According to GGA-PBEsol, WCo2Ni2Al5 (#160) has a formation energy of -0.37 eV per atom.